{"compound": "NiIrV6", "space_group": "Pm-3", "system": "cobalt at the iridium position, substitution level 1/4", "method": "GAM", "substitution energy [eV]": 1.28}
{"compound": "B4PAs2Sb", "space_group": "Cm", "system": "(010)-oriented surface, 3.4 Å thick", "method": "hybrid DFT (HSE06)", "conduction band minimum below the vacuum level [eV]": 3.93}